Simulation summary

Compound, Space group, Case, Functional, Remark, Result
non-crystalline Ga2O3, -, "reaction Ga-O + H2 → Ga-H + H-O of one molecule with one Ga-O bond, one scissile bond of 1.79 Å selected for a low-lying transition state, with 4 O around the target Ga and 2 Ga around the leaving O, whose other bond is at 103° to it", transition-state theory on r²SCAN+rVV10, not checked against measurements; a learned potential made the glass; other bonds change too; reducing the cations instead may be far more favourable; no tunnelling or back reaction, "log10 of the prefactor in s⁻¹ (including the zero-point term, 25 °C) 10.6; log10 of the prefactor in s⁻¹ (including the zero-point term, 400 °C) 10.7; log10 of the prefactor in s⁻¹ (including the zero-point term, 900 °C) 10.6"
4H-carborundum, -, "phosphorus-phosphorus pair (P(C)–P(Si)), 4H polytype, charge +1, spin 1/2, on the hexagonal site of C and the quasi-cubic site of Si, about Cs symmetry, nucleus: C with 4 Si at 1.88 to 1.89 Å, 4.49 Å from the atom with the most spin, mean of 2 alike", r²SCAN on HSE06 geometries, this charge is never the stable one; in a test radical the isotropic part was over 25% off the all-electron value, isotropic ¹³C hyperfine coupling a 18.0 MHz; axial ¹³C hyperfine coupling b (A∥ = a + 2b) 0.75 MHz
α-Al2O3, R-3c, "Ga on Al's site next to Mg on Al's site, charge +2, spin 3/2, about C1 symmetry, nucleus: Al with 6 O at 1.83 to 2.00 Å, 2.0 Å from the atom with the most spin", hybrid DFT (HSE06), the isotropic part lacks core polarization, principal ²⁷Al hyperfine value (smallest in size) -13.2 MHz; principal ²⁷Al hyperfine value (middle in size) -13.2 MHz; principal ²⁷Al hyperfine value (largest in size) -13.3 MHz
gaseous LaCl3(CO), -, name: carbonyltrichlorolanthanum, ωB97M-V//ωB97X-D3(BJ), -, change in the cation's energy on relaxing from the neutral's geometry -1.13 eV; change in the anion's energy on relaxing from the neutral's geometry -1.11 eV